{"compound": "SrZnF4", "space_group": "I41/a", "system": "self-trapped electron", "method": "DFT (r2SCAN)", "energy gain upon self-trapping [eV]": 0.64, "E_c − E_t [eV]": 3.27, "structural distortion energy ΔE_dist [eV]": 2.63}
{"compound": "double perovskite Ba2CaTeO6", "system": "barium-site vacancy (V_Ba), Δμ at the growth limit of lowest defect ΔH_f", "method": "r2SCAN with HSE06 band edges", "remark": "further charges may be stable", "ΔH_f (E_F = E_VBM + E_g/2) [eV]": 0.23}
{"compound": "MnSb2O4", "space_group": "P42/mbc", "system": "(210) surface, ending in 2 O (out of SbO2) over Sb (out of SbO2), Sb (out of SbO), O, O (out of SbO) and 2 Mn, from the bulk band edges", "method": "r2SCAN+U", "valence band maximum below the vacuum level [eV]": 5.7}
{"compound": "B4 zinc oxide", "system": "complex of substitutional fluorine on the oxygen site and an oxygen-site vacancy (F_O–V_O)", "method": "DFT (r2SCAN)", "transition level (+3/+1) above E_v [eV]": 0.25}
{"compound": "3C-silicon carbide", "space_group": "F-43m, #216", "system": "manganese interstitial (Mn_i)", "method": "hybrid DFT (HSE06)", "remark": "further charges may be stable", "double donor level (+2/+1) below E_c [eV]": 0.78, "donor level (+1/0) below E_c [eV]": 0.04}
{"compound": "CsCl-type PdIn", "system": "(100) surface, top layer Pd, then In and, on the other side, top layer In, then Pd", "method": "DFT (r2SCAN)", "γ_avg [J m-2]": 1.37, "average of the principal surface stresses (mean of both faces, tension positive) [N/m]": 1.1}
{"compound": "Y3O4Br", "space_group": "Cmcm, #63", "system": "antisite bromine on the oxygen sublattice (Br_O), Wyckoff site 4c, atomic coordinates 0, 0.57, 0.25", "method": "hybrid DFT (HSE06)", "remark": "further charges may be stable", "donor level (+1/0) above E_v [eV]": 4.98, "donor level (+1/0) below E_c [eV]": 0.79, "acceptor level (0/-1) above E_v [eV]": 5.33, "acceptor level (0/-1) below E_c [eV]": 0.44}
{"compound": "ZrP2S6", "space_group": "P4_2/m, #84", "system": "substitutional selenium on the sulfur site (Se_S), lattice site 4j, frac. coords. 0.18 0.84 0, grown under conditions where the defect forms most readily", "method": "r2SCAN with HSE06 band edges", "formation energy (charge +2, Fermi level at VBM) [eV]": -0.32, "formation energy (charge 0, Fermi level at VBM) [eV]": -0.02, "formation energy (charge -1, Fermi level at VBM) [eV]": 2.81, "formation energy (charge -2, Fermi level at VBM) [eV]": 5.41}
{"compound": "AlAs", "system": "V migration by the interstitial mechanism, zinc-blende, charge 0, unpaired electrons: 5", "method": "RPA+ on HSE06's orbitals", "activation energy for 3D migration [eV]": 1.05}
{"compound": "delta-uranium trioxide", "system": "uranium-site vacancy (V_U)", "method": "hybrid DFT (HSE06)", "remark": "The perfect crystal gains by a distortion that a defect or a carrier set off in another calculation, so it is probably unstable at 0 K, and these numbers are for the undistorted form", "transition level (-2/-6) above E_v [eV]": 2.00, "transition level (-2/-6) below E_c [eV]": 1.24}
{"compound": "NaY(PO4)F", "space_group": "C2/m", "system": "interstitial O", "method": "hybrid DFT (HSE06)", "double donor level (+2/+1) above E_v [eV]": 0.74, "double donor level (+2/+1) below E_c [eV]": 6.78, "donor level (+1/0) above E_v [eV]": 1.12, "donor level (+1/0) below E_c [eV]": 6.40, "transition level (0/-2) above E_v [eV]": 3.74, "transition level (0/-2) below E_c [eV]": 3.78}
{"compound": "Sc2InSe", "space_group": "P6_3/mmc, #194", "system": "(0001) surface, top layer In, then Sc", "method": "DFT (r2SCAN)", "workfunction [eV]": 4.0}
{"compound": "ZnIn4Ga", "space_group": "I422, #97", "system": "(101) surface, top layer In, then Zn", "method": "DFT (r2SCAN)", "workfunction [eV]": 4.1}
{"compound": "SrAgAs", "space_group": "P6_3/mmc, #194", "system": "(10-12) surface, top layer AgAs, then 2 Sr, from the bulk band edges", "method": "DFT (r2SCAN)", "E_vac − E_CBM [eV]": 3.0}
{"compound": "Cu2MgSnTe4", "space_group": "I-4, #82", "system": "hole self-trapping", "method": "r2SCAN+rVV10", "remark": "no self-trapped carrier was found", "energy gain upon self-trapping [eV]": 0.00}
{"compound": "ZrO2", "system": "F migration by the interstitial mechanism, monoclinic, charge -1", "method": "RPA+ on HSE06's orbitals", "remark": "The lowest form's or the saddle's largest moves, in the smaller cell and then in HSE06, add up to over 0.8 Å, so HSE06's value is less sure; this method missed its lab check", "ΔE_m for migration in the (1 0 0) plane [eV]": 1.50}
{"compound": "HgCdO2", "space_group": "C2/m", "system": "Cd and Hg on each other's sites, charge: 0", "method": "DFT (r2SCAN)", "defect formation energy E_form of a closely spaced antisite pair [eV]": 1.65}
{"compound": "CdSiP2", "space_group": "I-42d", "system": "P on Si's site", "method": "hybrid DFT (HSE06)", "remark": "further charges may be stable", "transition level (+1/-1) above E_v [eV]": 1.85, "transition level (+1/-1) below E_c [eV]": 0.17}
{"compound": "Zn3O(SO4)2", "space_group": "Cmcm", "method": "DFT (r2SCAN)", "E_form [eV atom⁻¹]": -1.6, "observed": "Zn3O(SO4)2 (phase not stated): formation enthalpy = -2320.4 kJ/mol (298 K)"}
{"compound": "Ag2InBSe4", "space_group": "I-4", "system": "(110) surface, ending in Se over AgIn, from the bulk band edges", "method": "hybrid DFT (HSE06)", "valence band maximum below the vacuum level [eV]": 5.9}
{"compound": "Zn2Ti3O8", "space_group": "C2/m, #12", "system": "(100) surface, top layer Zn, then 4 O, from the bulk band edges", "method": "hybrid DFT (HSE06)", "E_vac − E_CBM [eV]": 3.7}
{"compound": "AlTiW2O8", "space_group": "P-1, #2", "system": "(100) surface, top layer 4 O, then AlTiW2", "method": "r2SCAN+U", "theoretical forbidden gap width at the crystal surface [eV]": 1.44}
{"compound": "zinc aluminate spinel", "space_group": "Fd-3m, #227", "system": "substitutional chlorine on the oxygen site (Cl_O), Δμ at the growth limit of lowest defect ΔH_f", "method": "r2SCAN with HSE06 band edges", "remark": "further charges may be stable", "ΔH_f (E_F = E_VBM + E_g/2) [eV]": 2.19}
{"compound": "Sb2AsS2", "space_group": "C2/m", "system": "Br on S's site, site 4i at 0.2 0 0.74, in the growth that favours it most", "method": "r2SCAN+rVV10 with HSE06 band edges", "remark": "further charges may be stable", "ΔH_f (E_F = E_VBM + E_g/2) [eV]": 0.51}
{"compound": "Magnéli phase V5O9", "space_group": "P-1, #2", "system": "(001) surface, top layer O, then V2O and O", "method": "DFT (r2SCAN)", "E_surf [J m-2]": 1.3}
{"compound": "Ba2Sc2(B2O5)(BO3)2", "space_group": "C2/c, #15", "system": "(001) surface, top layer half a layer of Sc2O2, then O, from the bulk band edges", "method": "DFT (r2SCAN)", "valence band maximum below the vacuum level [eV]": 5.3}
{"compound": "TlCu6S4", "space_group": "I4/mmm, #139", "system": "(103) surface, top layer S, then Cu", "method": "DFT (r2SCAN)", "E_surf [J m-2]": 0.3}
{"compound": "LaY0.125In0.875O3", "space_group": "Pnma, #62", "system": "random solid solution", "method": "DFT (r2SCAN)", "E_form [eV atom⁻¹]": -2.9}
{"compound": "Pr3AsS5Cl2", "space_group": "Cc, #9", "system": "(010) surface, top layer half a layer of S, then 2 Cl, As, 3 Pr, half a layer of S and 3 S", "method": "DFT (r2SCAN)", "E_surf [J m-2]": 0.5}
{"compound": "CdI2-type VCl2", "space_group": "P-3m1", "system": "(0001) surface, ending in Cl over V", "method": "r2SCAN+U+rVV10", "E_cleav [meV/Å²]": 14.6, "mean of the two principal surface stresses (tension positive) [N/m]": 0.0}
{"compound": "rutile SnO2", "space_group": "P42/mnm", "system": "S on O's site", "method": "r2SCAN with HSE06 band edges", "donor level (+1/0) above E_v [eV]": 1.13, "donor level (+1/0) below E_c [eV]": 1.71}
{"compound": "kesterite CZTSe", "space_group": "I-4, #82", "system": "(110) surface, top layer CuSnSe2, then Se", "method": "DFT (r2SCAN)", "workfunction [eV]": 5.2}